| compound | space group | system | method | remark | binding energy to the dislocation (positive = attractive) at a Fermi level 0.49 eV above the VBM [eV] | binding energy to the dislocation (positive = attractive) at a Fermi level 1.72 eV above the VBM [eV] |
|---|---|---|---|---|---|---|
| SiC | F-43m, No. 216 | substitutional V on the Si site at the C-core 30° Shockley partial, Burgers vector 1/6⟨112⟩, line along ⟨110⟩, glide plane (111), core structure: glide set, with its core atoms paired along the line, one defect per 12.3 Å of line | r2SCAN | this method missed its lab check in Si | 0.43 | 0.79 |